Simulation summary

Within PET-OMAD-S (machine-learned potential), wurtzite aluminum antimonide (P63mc) (+0.75% equibiaxial strain in (0001)) is found to have an E(ε) − E(0) of 1.136 meV atom⁻¹ and an average in-plane stress (σ_xx + σ_yy)/2 (tensile > 0) of 0.838 GPa.
PbSnTe2 (R3m) ([1-100] axis strained uniaxially by -2.4%) was studied in DFT-r2SCAN, where its E(ε) − E(0) equals 2.361 meV atom⁻¹ and its stress along the uniaxial loading direction (positive for tension) equals -0.881 GPa.
2H-tungsten diselenide (+2.25% biaxial strain in (0001), no Poisson relaxation) was studied in r2SCAN+D3(BJ), where its E(ε) − E(0) equals 14.97 meV atom⁻¹ and its average in-plane stress (σ_xx + σ_yy)/2 (tensile > 0) equals 5.057 GPa.
MgZn5S4Se2 (P3m1) (+2% biaxial strain in (0001), no Poisson relaxation) was studied in MACE-MPA-0 (machine-learned potential), where its E(ε) − E(0) equals 7.458 meV atom⁻¹ and its average in-plane stress (σ_xx + σ_yy)/2 (tensile > 0) equals 2.598 GPa.
Within rVV10, monoclinic As2Se3 (P21/c) (+0.75% biaxial strain in the (010) plane) is found to have an E(ε) − E(0) of 0.617 meV atom⁻¹ and an average in-plane stress (σ_xx + σ_yy)/2 (tensile > 0) of 0.501 GPa.
Th2NAsO (P3m1) (+1% equibiaxial strain in (0001)) was studied in SCAN+rVV10, where its E(ε) − E(0) equals 2.888 meV atom⁻¹ and its average in-plane stress (σ_xx + σ_yy)/2 (tensile > 0) equals 2.413 GPa.
Within GFN1-xTB (tight binding), SnSiGe2 (Fmm2) (+4.5% biaxial strain in (010), no Poisson relaxation) is found to have an E(ε) − E(0) of 45.05 meV atom⁻¹ and an average in-plane stress (σ_xx + σ_yy)/2 (tensile > 0) of 5.386 GPa.
Within rVV10, beryllium sulfide (P-3m1) (-3% equibiaxial strain in (0001)) is found to have an E(ε) − E(0) of 20.97 meV atom⁻¹ and an average in-plane stress (σ_xx + σ_yy)/2 (tensile > 0) of -7.143 GPa.